r²SCAN run on Ca2Cu2P2H (P-6m2) finished: E_f = -0.84 eV per atom
r²SCAN run on NdAgTi2O6 (Cmcm) finished: E_f = -2.98 eV per atom